DFT results

* Cd3S2Te (space group Imm2): DFT-LDA calculated Eg (direct) 0.251 eV
* Ca4AsBiO (space group I4mm), H substitutional on O, substitution level 1/5: r2SCAN meta-GGA length of lattice vector a 4.610 Å, unit-cell edge length c 16.44 Å, ⟨d⟩ from the doped site to its 5 NNs 2.351 Å, change in average atomic volume 0.436 %
* B2 PtAl (space group Pm-3m), (1 1 0) surface plane, 8.6 Å thin film: r2SCAN meta-GGA workfunction 4.79 eV
* CdZn5S4Te2 (space group P3m1), neutral Zn-site vacancy (site 5 of 5), supercell size: 36 atoms, reference: pure elements: DFT (PBEsol) formation energy 3.37 eV
* GeSi4 (space group I41/a), Sb substituting for Ge, 1 in 8: r2SCAN meta-GGA substitution energy 1.06 eV
* LuH2Br (space group R-3m): r2SCAN+D3(BJ) harmonic mean of the directional hole effective masses 0.238 m₀
* Nb4NiP (space group P4/mcc): DFT (PBEsol) volume 15.3 Å³ per atom
* Hf4CN3 (space group P-3m1): DFT (PBEsol) N(E) within ~0.2 eV of EF 0.242 states/eV per atom, shear modulus (VRH average) 168.2 GPa, Hill Young's modulus EH 416.6 GPa, C11 527.0 GPa, C12 155.4 GPa, C13 111.5 GPa
* Ba3MgCd3Au4 (space group Cm): DFT (PBEsol) volume 26.2 Å³ per atom
* Ca3La4, slab cut parallel to the (101) plane, ≈11-Å-thick layer, film plane {771} in the underlying cubic frame: SG4 workfunction 2.81 eV
* LaNi2Ga5 (space group Immm): PET-OMat-S (machine-learned potential) B0 86 GPa
* HfPd3, slab cut parallel to the (0001) plane, approx. thickness 12 Å, Ni instead of the outermost Pd: r2SCAN meta-GGA (remark: doubtful: the average over energy may be far from the value at the Fermi level itself, and can even change the other way) N(E) within ~0.2 eV of EF 0.465 states/eV per atom